When the gas-phase dissociative electron attachment e⁻ + BH2(NMe3) → BH2⁻ + NMe3 is calculated with r2SCAN-D4//ωB97X-D3(BJ) (remark: not checked against measurements; a ground state's spin is unsure), the thermodynamic threshold energy at 0 K is 1.26 eV.
When the gas-phase dissociative electron attachment e⁻ + ZnMe(O2CH) → ZnMe + O2CH⁻ is calculated with ωB97M-V//ωB97X-D3(BJ) (remark: not checked against measurements), the thermodynamic threshold energy at 0 K is 1.18 eV.
We ran CCSD(T)//ωB97X-D3(BJ) on the gas-phase dissociative ionization e⁻ + ZnH(tBu) → ZnH + tBu⁺ + 2 e⁻ (remark: not checked against measurements) and found that its thermodynamic threshold energy at 0 K is 9.61 eV.
We ran B2GP-PLYP-D3(BJ)//ωB97X-D3(BJ) on the gas-phase dissociative ionization e⁻ + BaMe2 → BaMe + CH3⁺ + 2 e⁻ (remark: not checked against measurements) and found that its thermodynamic threshold energy at 0 K is 11.69 eV.
When the gas-phase dissociative electron attachment e⁻ + Sn(allyl)Cl3 → Sn(allyl)Cl2 + Cl⁻ is calculated with B2GP-PLYP-D3(BJ)//ωB97X-D3(BJ) (remark: not checked against measurements), the thermodynamic threshold energy at 0 K is 0.03 eV.
When the gas-phase dissociative electron attachment e⁻ + Rh(hfac)(C2H4) → Rh(C2H4) + hfac⁻ (hfac: hexafluoroacetylacetonato) is calculated with PBE0-D3(BJ)//ωB97X-D3(BJ) (remark: not checked against measurements), the thermodynamic threshold energy at 0 K is -0.28 eV.
When the gas-phase ion-pair formation e⁻ + Pd(CO)3 → Pd(CO)2⁻ + CO⁺ + e⁻ is calculated with PBE0-D3(BJ)//ωB97X-D3(BJ) (remark: not checked against measurements), the thermodynamic threshold energy at 0 K is 14.12 eV.
When the gas-phase dissociative ionization e⁻ + (CF3)2C=CH2 → (CF3)2CCH⁺ + H + 2 e⁻ (parent molecule: hexafluoroisobutene) is calculated with CCSD(T)//ωB97X-D3(BJ), the thermodynamic threshold energy at 0 K is 14.61 eV.
We ran ωB97M-V//ωB97X-D3(BJ) on the gas-phase dissociative electron attachment e⁻ + BBr2I → BBr2 + I⁻ (remark: not checked against measurements) and found that its thermodynamic threshold energy at 0 K is 0.46 eV.
We ran PBE0-D3(BJ)//ωB97X-D3(BJ) on the gas-phase dissociative ionization e⁻ + TaO(OMe)3 → TaO(OMe)2 + OCH3⁺ (rearranged) + 2 e⁻ (remark: not checked against measurements) and found that its thermodynamic threshold energy at 0 K is 12.16 eV.
When the gas-phase dissociative electron attachment e⁻ + Ir(thd)(CO) → Ir(CO) + thd⁻ (thd: 2,2,6,6-tetramethyl-3,5-heptanedionato) is calculated with r2SCAN-D4//ωB97X-D3(BJ) (remark: not checked against measurements), the thermodynamic threshold energy at 0 K is 1.03 eV.
We ran r2SCAN-D4//ωB97X-D3(BJ) on the gas-phase dissociative ionization e⁻ + HfCpH3 → HfCpH2 + H⁺ + 2 e⁻ (remark: not checked against measurements) and found that its thermodynamic threshold energy at 0 K is 16.86 eV.